tetragonal SrGeSSe (space group P4/mmm) by MS2 -> calculated direct band gap 0.716 eV
rhombohedral KN3 (space group R-3m), +2.25% shear strain between [1-100] and [11-20] by PBEsol -> static dielectric constant 4.6; vs experiment: unstrained KN3 (I4/mcm): static permittivity 6.9
tetragonal CuAlBr4 (space group I-4) by r²SCAN+D4 -> static dielectric constant 4.8
rhombohedral TlPbTeBr (space group R3m), on the lattice of TlPbTeCl by PBEsol -> lowest zone-center optical phonon frequency (negative if imaginary) 48.79 cm⁻¹
trigonal Sn3Ge8Pb (space group P3m1), -0.75% biaxial strain in the (11-20) plane by GFN1-xTB (tight binding) -> lowest zone-center optical phonon frequency (negative if imaginary) 21.59 cm⁻¹
InAl3P2Sb2 (space group Cm), +2% biaxial strain in the (001) plane by SevenNet-0 (machine-learned potential) (remark: without LO-TO splitting) -> ω_max(Γ) 373 cm⁻¹
tetragonal HfZr2TiO8 (space group P-42m), -1% biaxial strain in the (100) plane by RS-DDH -> calculated direct band gap 5.444 eV
orthorhombic CdHg3ZnSe5 (space group Imm2), at 2 GPa by r²SCAN0 -> calculated band-gap energy 1.41 eV
rhombohedral SrCO3 (space group R3m), +1.5% uniaxial strain along [0001] by HSE06 -> cell parameter a 5.127 angstrom, unit-cell parameter c 8.747 angstrom, ρ_calc 3.694 g/cm3, mean NN distance 1.539 angstrom, shortest bond length from Sr to its first coordination sphere 2.561 angstrom, distance from strontium to the furthest atom in its first coordination sphere 2.751 angstrom; vs experiment: unstrained SrCO3 (strontianite, Pnma): density 3.76 g/cm³ (specific gravity, pure)
rhombohedral RaPH (space group R3m) by DSH -> calculated band-gap energy 2.21 eV
tetragonal KSe8 (space group I-4m2) by PBEsol (remark: doubtful: it relaxed to a cell whose proportions differ from the given one's by over 8%) -> volume 33.7 Å³/atom
Cs3PS4 (space group I-43m) by PBEsol -> ΔEf -0.99 eV per atom
tetragonal HfPdNi2Ge2 (space group P4mm), +3% biaxial strain in the (001) plane by HISS+SOC -> density of states within about 0.2 eV of the Fermi energy 0.548 states/eV per atom
orthorhombic Ta2WTi3 (space group Amm2) by HSE06 (remark: doubtful: it includes the strain energy of another functional's geometry) -> ΔEf 0.06 eV per atom
orthorhombic La2Pd2Sn (space group Immm) by r²SCAN+rVV10+SOC -> calculated band-gap energy 0.00 eV
tetragonal Cs3AuBr2 (space group I4/mmm) by N12 -> me* 0.51 mₑ